| crystal | space group | system | method | remark | result | observed |
|---|---|---|---|---|---|---|
| SnZnS2 | R-3m | - | AM05 | - | harmonic mean of the directional hole effective masses 0.400 m0 | - |
| Rb12IClBr10 | C2/m | at 3 gigapascals | PBEsol | doubtful | harmonic mean of the directional hole effective masses 1.030 m0 | - |
| magnesium phosphide | P-3m1 | - | PBEsol | - | harmonic mean of the directional hole effective masses 0.294 m0; polycrystalline shear modulus in the Voigt-Reuss-Hill approximation 30.03 GPa; Young's modulus (Voigt–Reuss–Hill average) 77.85 GPa; c11 117.1 GPa; c12 54.84 GPa | - |
| ordered W0.25Mo0.75S2 | Pmm2 | +2.4% (001) biaxial strain | PBE+D3(BJ) | - | harmonic mean of the directional hole effective masses 0.754 m0; E_strained − E_unstrained 8.107 meV/atom; ⟨σ∥⟩ (tension positive) 3.131 GPa | - |
| Ga4Br7 | R-3m | - | PBEsol | - | harmonic mean of the directional hole effective masses 1.930 m0 | - |
| Li3AsO4 | Pmn21 | +2.4% uniaxial strain along [001], other dimensions held | SCAN | - | harmonic mean of the directional hole effective masses 2.990 m0 | - |
| TiSiC2 | Cm | at 3 gigapascals | PBE | - | harmonic mean of the directional hole effective masses 0.831 m0 | - |
| TiSi3O8 | P3m1 | - | optB88-vdW | - | harmonic mean of the directional hole effective masses 1.451 m0 | - |
| SrAl2HfO6 | R32 | - | PBEsol | doubtful | harmonic mean of the directional hole effective masses 1.041 m0 | - |
| T2-MgAl2C2 | - | +2.4% equibiaxial strain in (0001), other strain components zero | PBE | - | harmonic mean of the directional hole effective masses 0.625 m0; E_strained − E_unstrained 16.40 meV/atom; ⟨σ∥⟩ (tension positive) 8.719 GPa | - |
| BeCdSi2P4 | I-4 | - | r2SCAN | - | harmonic mean of the directional hole effective masses 0.321 m0 | - |
| SbPO5 | Cc | - | PBE | doubtful | harmonic mean of the directional hole effective masses 6.082 m0 | - |
| cubic barium zirconate | Pm-3m | +3% equibiaxial strain in (001), other strain components zero | r2SCAN | doubtful | harmonic mean of the directional hole effective masses 1.311 m0 | - |
| La2Zr2O7 | Fd-3m | -0.8% uniaxial strain along [001] | PBEsol | - | harmonic mean of the directional hole effective masses 0.818 m0; E_strained − E_unstrained 0.660 meV/atom; stress along the uniaxial loading direction (positive for tension) -1.702 GPa | - |
| NaBiSSe | I41md | -1% biaxial strain in the (110) plane | PBEsol | - | harmonic mean of the directional hole effective masses 0.141 m0; E_strained − E_unstrained 1.326 meV/atom; ⟨σ∥⟩ (tension positive) -0.756 GPa | - |
| CdSn5S6 | Pm | +1.5% (010) biaxial strain | rVV10 | - | harmonic mean of the directional hole effective masses 0.467 m0; E_strained − E_unstrained 1.909 meV/atom; ⟨σ∥⟩ (tension positive) 0.777 GPa | - |
| Na6MnCl8 | Fm-3m | +3% uniaxial strain along [110] | LDA | doubtful | harmonic mean of the directional hole effective masses 3.944 m0 | - |
| magnesium telluride | F-43m | - | AM05 | - | harmonic mean of the directional hole effective masses 0.419 m0 | - |
| ScGaAl2S6 | R3 | - | r2SCAN | - | harmonic mean of the directional hole effective masses 0.973 m0 | - |
| In2GaAlO6 | Cm | -1% uniaxial strain along [010] | PBE | - | harmonic mean of the directional hole effective masses 2.856 m0 | - |
| 6H-silicon carbide | - | +1.6% (0001) biaxial strain | PBE | - | harmonic mean of the directional hole effective masses 0.504 m0; E_strained − E_unstrained 8.580 meV/atom; ⟨σ∥⟩ (tension positive) 8.644 GPa | SiC (6H, P63mc): hole mass 1 m_e (p-type, Hall measurements) |
| NbVO5 | Cm | -0.8% (001) biaxial strain | PBEsol | - | harmonic mean of the directional hole effective masses 2.054 m0; E_strained − E_unstrained 1.945 meV/atom; ⟨σ∥⟩ (tension positive) -2.704 GPa | - |
| ordered Sn0.25Ge0.75O2 | C2/m | +1% strain along the [001] axis, no transverse cell relaxation | RPBE | - | harmonic mean of the directional hole effective masses 1.397 m0 | - |
| wurtzite AlN | P63mc | +0.5% uniaxial strain along [0001] | PBEsol+D3(BJ) | - | harmonic mean of the directional hole effective masses 0.647 m0 | - |
| Hf3Si3N8 | P-6 | - | PBEsol | - | harmonic mean of the directional hole effective masses 3.746 m0 | - |
| Zn4GeSiO8 | P3m1 | - | AM05 | - | harmonic mean of the directional hole effective masses 1.345 m0 | - |
| scandium tantalate | I41md | - | LAK | - | harmonic mean of the directional hole effective masses 2.128 m0 | - |
| Ge2SiN4 | Imma | - | LDA | doubtful | harmonic mean of the directional hole effective masses 0.912 m0 | - |
| Ba2PbWO6 | I4/m | - | PBEsol | - | harmonic mean of the directional hole effective masses 0.399 m0 | - |
| HfZrSnGeO8 | Pm | under uniaxial strain of -1% in the [001] direction | PBEsol | - | harmonic mean of the directional hole effective masses 1.738 m0; E_strained − E_unstrained 0.558 meV/atom; stress along the uniaxial loading direction (positive for tension) -1.345 GPa | - |
| WMoSe4 | P-6m2 | -1.6% biaxial strain in the (0001) plane | GFN1-xTB (tight binding) | - | harmonic mean of the directional hole effective masses 0.785 m0; E_strained − E_unstrained 5.520 meV/atom; ⟨σ∥⟩ (tension positive) -2.963 GPa | - |
| Ga2BP3 | Imm2 | at 10 gigapascals | r2SCAN | - | harmonic mean of the directional hole effective masses 0.253 m0 | - |